DFT results

Compound & Symmetry & Case & Theory & Remark & Result & observed \\
\hline
ordered In₀.₈₇₅Al₀.₁₂₅N & No. 6 & +1% biaxial strain in the (001) plane & DFT (PBE) & - & E_strain 2.189 meV per atom; average in-plane stress (σ_xx + σ_yy)/2 (tensile > 0) 2.401 GPa & - \\
TaCrC₂ & No. 166 & on the lattice of TaWC2 & DFT (PBEsol) & - & total magnetic moment per atom 0.5 μ_B/atom & - \\
AlBN₂ & No. 115 & -1.2% biaxial strain in the (001) plane & HSE06@PBE & - & computed band gap 4.6 eV & - \\
Cu₂WS₄ & - & ultrathin sheet & r2SCAN meta-GGA & doubtful & lowest q = 0 optical phonon frequency ν_opt (minus sign if imaginary) 81.44 cm⁻¹ & - \\
AlGa2N3 & Cmc21 & +3.6% uniaxial strain along [010], other dimensions held & WC & - & E_strain 14.94 meV per atom; uniaxial tensile stress (negative in compression) 11.59 GPa & - \\
YScAl2N4 & Pmm2 & -3% biaxial strain in the (001) plane & PW91 & - & directionally averaged hole effective mass (harmonic mean) 0.438 m_0 & - \\
Ga₃PAs₂ & No. 44 & - & r2SCAN meta-GGA & - & average volume per atom 22 Å³/atom & - \\
AlB₅P₆ & No. 8 & - & DFT (PBE) & - & average volume per atom 13 Å³/atom & - \\
HfGeSi₂O₈ & No. 6 & - & DFT (PBEsol) & - & average volume per atom 9 Å³/atom & - \\
AlSb & - & +1.6% biaxial strain in the (001) plane & TPSS & - & computed band gap 1.1 eV & unstrained AlSb (F-43m): band gap 1.63 eV (300 K, bulk) \\
Sn₃Si₂GeO₁₂ & No. 3 & at 10 GPa & r2SCAN meta-GGA & without LO-TO splitting & maximum zone-center phonon frequency (no LO-TO splitting) 1044 cm⁻¹ & - \\
YSc₂InN₄ & No. 139 & +2.25% uniaxial strain along [100], other dimensions held & DFT (PBEsol) & - & lowest q = 0 optical phonon frequency ν_opt (minus sign if imaginary) 32.08 cm⁻¹ & - \\